Calculations on Cu2HgGeSe3Te (Cm) (+3.6% uniaxial strain along [010], other dimensions held) with vdW-DF-cx yield an electronic density of states near the Fermi level (within about 0.2 eV) of 0.090 states/eV per atom.
With PET-OMAD-S (machine-learned potential), we obtain for ordered Mg₀.₂₅Cd₀.₂₅Zn₀.₅S (R3m, rhombohedral) (+0.75% biaxial strain in the (0001) plane) an atomic volume of 22 A^3/atom.
Calculations on the bismuth gallium arsenide BiGaAs₂ (R3m, rhombohedral) with rev-vdW-DF2 yield an atomic volume of 26 A^3/atom.
With PBEsol+DMFT, we obtain for W₃VSe₅Te₃ (P3m1, trigonal) a largest screened d-shell local moment in the paramagnetic phase of 1.102 μ_B, a maximum instantaneous local moment of a d shell of 2.171 μ_B and a quasiparticle mass enhancement 1/Z of 1.725.
With PET-OMat-S (machine-learned potential), we obtain for HfZr3O8 (I-42m) (+1.5% biaxial strain in the (100) plane, other dimensions held) an energy relative to the unstrained structure of 6.194 meV per atom and a mean in-plane stress (negative in compression) of 5.494 GPa.
With MACE-MPA-0 (machine-learned potential), we obtain for intermetallic Co₄Ni₃Al (P2/m, monoclinic) an atomic volume of 11 A^3/atom.
Calculations on Sc3BiSeO5 (P21/m) with MACE-MPA-0 (machine-learned potential) yield a lowest zone-centre optic mode frequency (negative when imaginary) of 51.97 cm^-1.
With DFT (r2SCAN), we obtain for ordered Cd₀.₃₇₅Mg₀.₆₂₅S₀.₅Se₀.₅ (P3m1, trigonal) a hole effective mass (harmonic mean over directions) of 0.497 m_0.